DFT results

formula	symmetry	system	functional	remark	result
Pd₃Ni₇	P-6m2	-	PET-OMat-S (machine-learned potential)	-	elastic constant C44 39.02 GPa; Poisson's ratio (Hill average) 0.364
ScPdP	P-62m	(10-10) surface, 17.0 Å film	DFT (PBEsol)	-	work function 3.0 eV
(0 1 0) IrCoNiAl₃ surface	Amm2	6.2 Å thick film	DFT (PBEsol)	-	density of states within about 0.2 eV of the Fermi level 0.500 states/eV per atom; largest spin moment on one atom 0.000 μB
La₂YScO₆	R3	Sr replacing La (site 2 of 2), substitution level 1/6	MACE-MPA-0+D3(BJ) (machine-learned potential)	-	substitution energy 2.3 eV
NiAgCu2In2	P3m1	-	DFT (PBEsol)	-	lowest optical phonon at the zone centre (negative if imaginary) 54.59 cm⁻¹
Si₂CN₄	Aea2	Ir replacing Si, 25% Ir-doped	rev-vdW-DF2	-	net spin moment of the cell 0.963 μB; largest spin moment on one atom 0.463 μB
(1 0 0) Fe₂Pd₈Sb surface	C2/m	20.0 Å thick film	HSE06 hybrid DFT	-	work function 4.3 eV
Pb₈S₅Se₃	P-1	neutral Pb-on-Se antisite (site 2 of 2), 32-atom supercell, referenced to the pure elements	OFR2	doubtful: it includes the strain energy of another functional's geometry	formation energy 2.9 eV
(1 1 0) zinc orthostannate surface	Cmmm	14.4 Å thick film	SCAN+rVV10	-	theoretical band gap 1.7 eV
BePbZn₆S₈	Cm	neutral Be-on-Zn antisite (site 3 of 6), 32-atom simulation cell	PBE0	-	theoretical widest gap near the Fermi level 2.215 eV; theoretical gap between filled and empty levels 2.215 eV
(1 1 0) PtPd₅Ag₄ surface	P4/mmm	3.9 Å thick film	DFT (PBEsol)	-	work function 5.1 eV
Ga2Ge2O7	C2/c	-	DFT (PBEsol)	-	volume 12 Å³ per atom
rhombohedral holmium oxyfluoride	-	-	HSE03	-	largest spin moment on one atom 3.951 μB
NbNiSi2	P4/nmm	-	DFT (PBEsol)	-	lattice constant a 3.548 Å; lattice constant c 8.598 Å; density 6.375 g/cm³; mean distance to the nearest neighbour 2.438 Å; shortest distance between two atoms 2.295 Å
Sr₂CaInN	P4/mmm	-	r2SCAN meta-GGA	-	lattice constant a 5.324 Å; lattice constant c 4.879 Å
WMo₂S₅Te	P3m1	Sb replacing Te, substitution level 1/7	HSE06 hybrid DFT	doubtful: it includes the strain energy of another functional's geometry	substitution energy 1.1 eV
(10-10) Hf₂Ni₄ZnGa surface	P-3m1	10.5 Å thick film	vdW-DF3-opt2	doubtful: it includes the strain energy of another functional's geometry	surface energy 2.6 J/m²
(1 1 0) MoPt₄ surface	I4/mmm	5.8 Å thick film	HSE06 hybrid DFT	-	density of states within about 0.2 eV of the Fermi level 0.796 states/eV per atom
NbWMo₂	P4/mmm	-	HSE06 hybrid DFT	-	density of states within about 0.4 eV of the Fermi level 0.395 states/eV per atom
BaAu₃Si	R3m	-	HSE03	-	theoretical band gap 0.0 eV
Pb₈S₃Se₃Te₂	Pm	neutral Pb vacancy (site 3 of 8), 32-atom supercell, referenced to the pure elements	HSE06 hybrid DFT	doubtful: it includes the strain energy of another functional's geometry	formation energy 2.5 eV
(1 1 0) Rh₈In surface	I4/mmm	11.5 Å thick film	DFT (PBEsol)	-	work function 5.1 eV
(1 1 0) Pb₄GeTe₅ surface	I4	21.3 Å thick film	r2SCAN meta-GGA	-	electron affinity 3.3 eV
CaMg₂Au₂	P4/mmm	neutral Au-on-Ca antisite, 30-atom simulation cell	r²SCAN+SOC	doubtful: the cell's symmetry or starting geometry may have kept it from a lower structure	density of states within about 0.4 eV of the Fermi level 0.399 states/eV per atom
Ca₂PoTe	P4/mmm	-	PET-MAD-S 1.6 (machine-learned potential)	-	elastic Debye temperature 229.3 K
La4PAsSb2	P2/m	-	r2SCAN meta-GGA	-	density of states within about 0.4 eV of the Fermi level 0.125 states/eV per atom
Ca2AlGeAs	P21/m	-	HSE06 hybrid DFT	-	volume 25 Å³ per atom
In₇Al₂₈As₁₂S₂Sb₂₁	P1	far configuration	r2SCAN meta-GGA	doubtful	interaction energy of the pair (negative for attraction) 0.097 eV
(1 1 0) Ta₃Ag₂ surface	I4/mmm	4.7 Å thick film	HISS	-	theoretical band gap 0.0 eV
MgCd₆Te₇	Imm2	neutral interstitial Li atom, 28-atom simulation cell	HSE06 hybrid DFT	-	theoretical widest gap near the Fermi level 1.539 eV; theoretical gap between filled and empty levels 0.000 eV
HgTeCl	P-1	2D sheet, 4 layers thick	rVV10	-	electron affinity 5.0 eV
Sc₂SeS	P6₃/mmc	neutral Sc vacancy, 32-atom simulation cell	HSE06 hybrid DFT	doubtful: the average over energy may be far from the value at the Fermi level itself, and can even change the other way	density of states within about 0.4 eV of the Fermi level 0.318 states/eV per atom